First-principles data

At the DFT-PBEsol level, VPd$_2$Pt (space group #123) shows a longitudinal sound velocity v$_l$ (polycrystalline) of 5.297 km s⁻¹, a polycrystalline shear wave velocity of 2.822 km s⁻¹ and a Debye temperature Θ$_D$ from the average sound velocity of 387.4 K.
According to MACE-MPA-0 (machine-learned potential), pyrochlore lutetium hafnate (space group #227) has a longitudinal sound velocity v$_l$ (polycrystalline) of 5.848 km s⁻¹, a polycrystalline shear wave velocity of 3.279 km s⁻¹ and a Debye temperature Θ$_D$ from the average sound velocity of 465.7 K.
At the DFT-PBEsol level, CaCdBi$_2$S$_4$Br$_2$ (space group #12) shows a longitudinal sound velocity v$_l$ (polycrystalline) of 3.374 km s⁻¹, a polycrystalline shear wave velocity of 1.808 km s⁻¹ and a Debye temperature Θ$_D$ from the average sound velocity of 204.4 K.
According to DFT-PBEsol, GaAlBP3 (space group C2221) has a longitudinal sound velocity v$_l$ (polycrystalline) of 7.703 km s⁻¹, a polycrystalline shear wave velocity of 4.536 km s⁻¹ and a Debye temperature Θ$_D$ from the average sound velocity of 583.4 K.
At the DFT-PBEsol level, LuGaB$_2$O$_6$ (space group #148) shows a longitudinal sound velocity v$_l$ (polycrystalline) of 6.860 km s⁻¹, a polycrystalline shear wave velocity of 3.675 km s⁻¹ and a Debye temperature Θ$_D$ from the average sound velocity of 569.5 K.
At the DFT-PBEsol level, NbTa2Mo3 (space group Cmm2) shows a longitudinal sound velocity v$_l$ (polycrystalline) of 5.250 km s⁻¹, a polycrystalline shear wave velocity of 2.575 km s⁻¹ and a Debye temperature Θ$_D$ from the average sound velocity of 339.0 K.
At the PET-OMat-S (machine-learned potential) level, YScAg2 (space group Fm-3m) shows a longitudinal sound velocity v$_l$ (polycrystalline) of 3.804 km s⁻¹, a polycrystalline shear wave velocity of 1.755 km s⁻¹ and a Debye temperature Θ$_D$ from the average sound velocity of 209.2 K.
At the DFT-PBEsol level, Mg2Zn2S2SeTe (space group Pm) shows a longitudinal sound velocity v$_l$ (polycrystalline) of 4.552 km s⁻¹, a polycrystalline shear wave velocity of 2.204 km s⁻¹ and a Debye temperature Θ$_D$ from the average sound velocity of 256.0 K.
At the DFT-PBEsol level, BeMgCd2Te4 (space group Cm) shows a longitudinal sound velocity v$_l$ (polycrystalline) of 3.528 km s⁻¹, a polycrystalline shear wave velocity of 1.778 km s⁻¹ and a Debye temperature Θ$_D$ from the average sound velocity of 189.7 K.
According to DFT-PBEsol, Ba$_3$Ca$_3$SeS$_5$ (space group #8) has a longitudinal sound velocity v$_l$ (polycrystalline) of 4.825 km s⁻¹, a polycrystalline shear wave velocity of 2.770 km s⁻¹ and a Debye temperature Θ$_D$ from the average sound velocity of 304.1 K.
According to DFT-PBEsol, ordered Mo$_{0.25}$W$_{0.75}$C (space group #8) has a longitudinal sound velocity v$_l$ (polycrystalline) of 5.235 km s⁻¹, a polycrystalline shear wave velocity of 2.738 km s⁻¹ and a Debye temperature Θ$_D$ from the average sound velocity of 410.9 K.
At the PET-OMAD-S (machine-learned potential) level, half-Heusler VCoSn shows a longitudinal sound velocity v$_l$ (polycrystalline) of 5.367 km s⁻¹, a polycrystalline shear wave velocity of 2.606 km s⁻¹ and a Debye temperature Θ$_D$ from the average sound velocity of 348.2 K.
According to DFT-PBEsol, V$_5$Sn (space group #65) has a longitudinal sound velocity v$_l$ (polycrystalline) of 6.201 km s⁻¹, a polycrystalline shear wave velocity of 3.189 km s⁻¹ and a Debye temperature Θ$_D$ from the average sound velocity of 439.8 K.
According to DFT-PBEsol, Sc$_2$SeS$_2$ (space group #6) has a longitudinal sound velocity v$_l$ (polycrystalline) of 4.799 km s⁻¹, a polycrystalline shear wave velocity of 2.747 km s⁻¹ and a Debye temperature Θ$_D$ from the average sound velocity of 323.8 K.
At the DFT-PBEsol level, BaCa$_2$Sr$_3$F$_6$ (space group #12) shows a longitudinal sound velocity v$_l$ (polycrystalline) of 4.244 km s⁻¹, a polycrystalline shear wave velocity of 2.175 km s⁻¹ and a Debye temperature Θ$_D$ from the average sound velocity of 252.9 K.
At the DFT-PBEsol level, Na2Ag2Br3I (space group C2) shows a longitudinal sound velocity v$_l$ (polycrystalline) of 2.322 km s⁻¹, a polycrystalline shear wave velocity of 0.818 km s⁻¹ and a Debye temperature Θ$_D$ from the average sound velocity of 86.26 K.
At the DFT-PBEsol level, NbIr$_2$ (space group #63) shows a longitudinal sound velocity v$_l$ (polycrystalline) of 5.395 km s⁻¹, a polycrystalline shear wave velocity of 2.985 km s⁻¹ and a Debye temperature Θ$_D$ from the average sound velocity of 400.8 K.
At the DFT-PBEsol level, Zn$_2$CdHgS$_4$ (space group #111) shows a longitudinal sound velocity v$_l$ (polycrystalline) of 4.319 km s⁻¹, a polycrystalline shear wave velocity of 2.099 km s⁻¹ and a Debye temperature Θ$_D$ from the average sound velocity of 250.9 K.
At the PET-OMat-S (machine-learned potential) level, HfNiPb (space group #216) shows a longitudinal sound velocity v$_l$ (polycrystalline) of 4.084 km s⁻¹, a polycrystalline shear wave velocity of 2.306 km s⁻¹ and a Debye temperature Θ$_D$ from the average sound velocity of 281.9 K.
At the DFT-PBEsol level, W$_{10}$CuAg (space group #71) shows a longitudinal sound velocity v$_l$ (polycrystalline) of 4.580 km s⁻¹, a polycrystalline shear wave velocity of 1.981 km s⁻¹ and a Debye temperature Θ$_D$ from the average sound velocity of 266.7 K.
According to DFT-r2SCAN, Ru$_4$Hf$_3$Si (space group #229) has a longitudinal sound velocity v$_l$ (polycrystalline) of 5.473 km s⁻¹, a polycrystalline shear wave velocity of 3.044 km s⁻¹ and a Debye temperature Θ$_D$ from the average sound velocity of 403.8 K.
At the DFT-HSE06 level, TiPdCoGa (space group F-43m) (remark: doubtful: the cell is unstable against strain in DFT) shows a longitudinal sound velocity v$_l$ (polycrystalline) of 5.587 km s⁻¹, a polycrystalline shear wave velocity of 2.977 km s⁻¹ and a Debye temperature Θ$_D$ from the average sound velocity of 410.7 K.
According to PBE0, ordered NaBr$_{0.75}$I$_{0.25}$ (space group #221) has a longitudinal sound velocity v$_l$ (polycrystalline) of 3.195 km s⁻¹, a polycrystalline shear wave velocity of 1.828 km s⁻¹ and a Debye temperature Θ$_D$ from the average sound velocity of 197.2 K.
At the DFT-PBEsol level, SrAg$_2$GaIn (space group #44) shows a longitudinal sound velocity v$_l$ (polycrystalline) of 3.438 km s⁻¹, a polycrystalline shear wave velocity of 1.604 km s⁻¹ and a Debye temperature Θ$_D$ from the average sound velocity of 189.4 K.
At the SevenNet-l3i5 (machine-learned potential) level, Mg$_6$NPAs$_2$ (space group #225) shows a longitudinal sound velocity v$_l$ (polycrystalline) of 5.079 km s⁻¹, a polycrystalline shear wave velocity of 2.274 km s⁻¹ and a Debye temperature Θ$_D$ from the average sound velocity of 287.5 K.
At the DFT-PBEsol level, Al$_3$In$_3$SbAs$_5$ (space group #8) shows a longitudinal sound velocity v$_l$ (polycrystalline) of 4.402 km s⁻¹, a polycrystalline shear wave velocity of 2.424 km s⁻¹ and a Debye temperature Θ$_D$ from the average sound velocity of 268.6 K.
At the DFT-PBEsol level, Lu4O4H3F (space group Pm) shows a longitudinal sound velocity v$_l$ (polycrystalline) of 4.827 km s⁻¹, a polycrystalline shear wave velocity of 2.590 km s⁻¹ and a Debye temperature Θ$_D$ from the average sound velocity of 378.9 K.
According to DFT-r2SCAN, Al$_3$NP$_2$ (space group #44) has a longitudinal sound velocity v$_l$ (polycrystalline) of 8.777 km s⁻¹, a polycrystalline shear wave velocity of 5.020 km s⁻¹ and a Debye temperature Θ$_D$ from the average sound velocity of 652.8 K.
At the PET-OMat-S (machine-learned potential) level, MgZrRhAl (space group #216) shows a longitudinal sound velocity v$_l$ (polycrystalline) of 5.680 km s⁻¹, a polycrystalline shear wave velocity of 3.016 km s⁻¹ and a Debye temperature Θ$_D$ from the average sound velocity of 391.3 K.
At the PET-OMAD-S (machine-learned potential) level, Sc6Al2CN (space group Fm-3m) shows a longitudinal sound velocity v$_l$ (polycrystalline) of 7.969 km s⁻¹, a polycrystalline shear wave velocity of 4.991 km s⁻¹ and a Debye temperature Θ$_D$ from the average sound velocity of 632.9 K.
According to PET-OMat-S (machine-learned potential), V$_6$AgNi (space group #200) has a longitudinal sound velocity v$_l$ (polycrystalline) of 6.089 km s⁻¹, a polycrystalline shear wave velocity of 3.136 km s⁻¹ and a Debye temperature Θ$_D$ from the average sound velocity of 438.1 K.
At the DFT-PBEsol level, Sr$_2$Zn$_3$NiSi$_4$N$_2$ (space group #21) shows a longitudinal sound velocity v$_l$ (polycrystalline) of 5.782 km s⁻¹, a polycrystalline shear wave velocity of 3.166 km s⁻¹ and a Debye temperature Θ$_D$ from the average sound velocity of 417.4 K.